{"formula": "Cd1 In2 S2 Se2", "sg": "#5", "xc": "SG4", "calculated widest gap near the Fermi level [eV]": 1.226, "calculated gap between filled and empty levels [eV]": 1.226, "measured": "Cd1 In2 S2 Se2 (phase not stated): band gap = 1.95 eV (298 K)"}
{"formula": "Ca1 In2 Pd4", "case": "(100)-cut slab, thickness t ≈ 8 Å (ordered-cell indices), Ga substitution at the outermost In sites", "xc": "HISS", "remark": "doubtful", "density of states within about 0.2 eV of the Fermi level [states/eV per atom]": 0.359}
{"formula": "lithium cadmium borate (LiCdBO3)", "sg": "#2", "case": "(110) facet, film thickness 8.8 Å", "xc": "HSEsol", "ionization potential [eV]": 6.3}
{"formula": "Bi2 Pd1", "sg": "#205", "case": "neutral vacancy on the Bi sublattice (V_{Bi}), 24-atom supercell, Bi-rich conditions", "xc": "MACE-MPA-0 (machine-learned potential)", "formation energy [eV]": 1.5}
{"formula": "Ca3Zn8In3", "sg": "C2/m", "case": "Si substituting for In (8-fold site), 1 in 6", "xc": "optB86b-vdW", "remark": "doubtful: it includes the strain energy of another functional's geometry", "substitution energy [eV]": 0.4}
{"formula": "BaSrTe2", "sg": "P4/mmm", "case": "(110) surface, 17.0 Å film", "xc": "rev-vdW-DF2", "calculated smallest direct gap [eV]": 1.662}
{"formula": "alpha-K3NiO2", "xc": "r2SCAN", "largest spin moment on one atom [μB]": 0.844}
{"formula": "V1 Zn7", "sg": "#225", "xc": "r²SCAN-L", "density of states within about 0.4 eV of the Fermi level [states/eV per atom]": 0.406}